When the La-Rh-Cu-In compound La3Rh2CuIn3 in P-62m, hexagonal is calculated with HSE06 hybrid DFT, the DOS within ~0.2 eV of E_F is 0.553 states/eV per atom.
When a (100) film of Fe2Co3Ni2 (about 8 Å thick (on the ordered crystal's own axes), with Ru for the outermost Fe) is calculated with DFT-LDA, the DOS within ~0.2 eV of E_F is 1.212 states/eV per atom, the spin polarisation near the Fermi level is -28.28 % and the largest local magnetic moment (spin contribution) is 2.577 μB.
We ran HSEsol on the Ni-Au compound NiAu5 in C2/m, monoclinic and found that its DOS within ~0.2 eV of E_F is 0.300 states/eV per atom.
We ran r2SCAN meta-GGA on Pd6AuSb2 (palladium gold antimonide) in C2/m, monoclinic and found that its DOS within ~0.2 eV of E_F is 0.414 states/eV per atom.
We ran DFT-LDA on the (10-10) surface plane of Hf-Pt-Ni-Al compound Hf3Pt2NiAl3 in P-62m, hexagonal (t_film = 18.3 Å) (remark: doubtful) and found that its DOS within ~0.2 eV of E_F is 0.485 states/eV per atom.
We ran GGA-PBEsol on the (101) surface plane of Ir-Co-Al compound Ir4CoAl5 in P4/mmm, tetragonal (t_film = 11.6 Å) and found that its DOS within ~0.2 eV of E_F is 0.385 states/eV per atom, its spin polarisation near the Fermi level is 2.95 % and its largest local magnetic moment (spin contribution) is 0.160 μB.
When a sheet of Ti2Mo3S10 (titanium molybdenum sulfide) in Cm, monoclinic (2 layers thick) is calculated with rVV10, the DOS within ~0.2 eV of E_F is 0.365 states/eV per atom.
We ran GGA-PBEsol on HfZrC (hafnium zirconium carbide) in P3m1, trigonal and found that its DOS within ~0.2 eV of E_F is 0.652 states/eV per atom, its average band velocity magnitude at E_F is 3.071 10⁵ m/s, its Voigt–Reuss–Hill shear modulus is 61.46 GPa, its Young's modulus (Voigt–Reuss–Hill average) is 159.5 GPa, its elastic stiffness constant C11 is 307.5 GPa and its elastic stiffness constant C12 is 52.91 GPa.
When the (001) surface plane of Nb-Sn compound Nb2Sn3 in Cmce, orthorhombic (t_film = 7.1 Å) is calculated with HISS, the DOS within ~0.2 eV of E_F is 0.370 states/eV per atom.
We ran AM05 on the (001) surface of Ti3CoSi2 in Pnnm (11.2 Å film) and found that its DOS within ~0.2 eV of E_F is 1.021 states/eV per atom.
We ran GGA-PBEsol on the (0001) surface plane of rhombohedral samarium oxide fluoride (t_film = 6.4 Å) and found that its DOS within ~0.2 eV of E_F is 2.233 states/eV per atom, its spin polarisation near the Fermi level is 100 % and its largest local magnetic moment (spin contribution) is 4.973 μB.
We ran TM on a sheet of titanium(IV) telluride in P6_3mc, hexagonal (2 layers thick) and found that its DOS within ~0.2 eV of E_F is 0.451 states/eV per atom.